{"formula": "β-Ga2O3", "case": "Ca_Ga–Zn_Ga complex, in its lowest form at each charge", "xc": "hybrid DFT (HSE06)", "remark": "the supercell may bias an open shell's anisotropy; not checked against measurements", "∂E^f/∂ε_biax, (001) plane, tensile ε > 0, q = -1, EF = VBM [meV/%]": -313, "strain coefficient of the formation energy for uniaxial stress along [100], tension positive, charge state q = -1, EF = VBM [meV/%]": -77}
{"formula": "monoclinic HfO2", "sg": "P21/c", "case": "C_O–Lu_Hf complex, in its lowest form at each charge", "xc": "DD-r²SCAN", "remark": "the supercell may bias an open shell's anisotropy; not checked against measurements", "∂E^f/∂ε_biax, (001) plane, tensile ε > 0, q = +2, EF = VBM [meV/%]": -139, "strain coefficient of the formation energy for uniaxial stress along [100], tension positive, charge state q = +2, EF = VBM [meV/%]": -2}